Computed values

According to LDA, Sn-doped zinc-blende ZnO (2.08% of cation sites) with 2.08% compensating cation vacancies (stress-free, one quasi-random Zn46SnO48 cell) (remark: not checked against measurements) has a total energy difference with respect to the wurtzite phase of 22.8 meV per formula unit.

At the r2SCAN level, layered hexagonal (held flat) Al0.67Sc0.33N with Ca on 4.17% of the cation sites and Hf on 4.17% of the cation sites (stress-free, one quasi-random Al28Sc16Hf2Ca2N48 cell) (remark: not checked against measurements) shows a total energy difference with respect to the wurtzite phase of 67.3 meV per formula unit.

According to r2SCAN, sphalerite-structure AlN:(Ga,Lu) with 16.7 at.% Ga and 16.7 at.% Lu relative to all cations (stress-free, one quasi-random Al32Ga8Lu8N48 cell) (remark: not checked against measurements) has a total energy difference with respect to the wurtzite phase of 52.5 meV per formula unit.

At the HSE06 on r2SCAN+rVV10 geometries level, zinc blende BeO with Mg on 4.17% of the cation sites (stress-free, one quasi-random Be46Mg2O48 cell) (remark: not checked against measurements) shows a total energy difference with respect to the wurtzite phase of 20.2 meV per formula unit.

According to PBEsol, rock salt ZnS with Mg on 41.7% of the cation sites (stress-free, one quasi-random Zn28Mg20S48 cell) (remark: the same calculation in r2SCAN+rVV10 missed its lab check) has a total energy difference with respect to the wurtzite phase of 255.6 meV per formula unit.

According to r2SCAN+rVV10, AlN, layered hexagonal, buckling suppressed by constraint, Fe dopant on 4.17% of cation sites (stress-free, one quasi-random Al46Fe2N48 cell) (remark: not checked against measurements) has a total energy difference with respect to the wurtzite phase of 213.7 meV per formula unit.

At the HSE06 on r2SCAN+rVV10 geometries level, sphalerite-structure AlN:(Ca,Ge) with 4.17 at.% Ca and 4.17 at.% Ge relative to all cations (stress-free, one quasi-random Al44Ca2Ge2N48 cell) (remark: not checked against measurements) shows a total energy difference with respect to the wurtzite phase of 66.4 meV per formula unit.

At the r2SCAN level, B1-phase Al0.67Sc0.33N with Mg occupying 4.17% and Ti occupying 4.17% of cation sites (stress-free, one quasi-random Al28Sc16Ti2Mg2N48 cell) (remark: the same calculation in r2SCAN+rVV10 missed its lab check) shows a total energy difference with respect to the wurtzite phase of 105.3 meV per formula unit.